Q: What does SevenNet-0 (machine-learned potential) give for the (010) orthorhombic YTaN2O surface (Pmc21, No. 26) (12.2 Å thick film)?
A: The surface energy γ is 0.7 J m-2.

Task: estimate the TASK result for the neutral Br vacancy (VBr) (6-fold site) in monoclinic Tl5Br3I2 (C2/m, No. 12) (30-atom simulation cell).
Answer: M_tot per cell 1 Bohr magnetons and max. atomic spin moment ms 0.033 Bohr magnetons

Task: estimate the HSEsol result for Bi substituting for Te (site 1 of 4) in Pd3SeSTe4 (Cm) (1 in 12).
Answer: density of states within about 0.4 eV of the Fermi energy 0.340 states/eV per atom

Task: estimate the DFT-r2SCAN result for rhombohedral ZnCdSn2O6 (R32, No. 155).
Answer: directional harmonic mean hole mass ⟨1/mh*⟩⁻¹ 1.810 m0 and median energy of optical excitations 8.816 eV

Task: estimate the DFT (LDA) result for trigonal CaAg2S2 (P-3m1, No. 164).
Answer: formation energy per atom -1.0 eV atom⁻¹

Q: What does r2SCAN+D3(BJ)-ATM+SOC give for Zn on the Au site (ZnAu) (site 1 of 3) in tetragonal La2Au4Al3Si (P-4m2, No. 115) (1 out of 16)?
A: The density of states within about 0.4 eV of the Fermi energy is 0.443 states/eV per atom.

Q: What does DFT-HSE06 give for the (10-10) surface of SrAl (P63/mmc) (11.6 Å film)?
A: The density of states within about 0.2 eV of the Fermi energy is 0.647 states/eV per atom.

Q: What does r2SCAN+SOC give for the (100) monoclinic Ag3Al surface (C2/m, No. 12) (10.0 Å thick film)?
A: The density of states within about 0.2 eV of the Fermi energy is 0.282 states/eV per atom.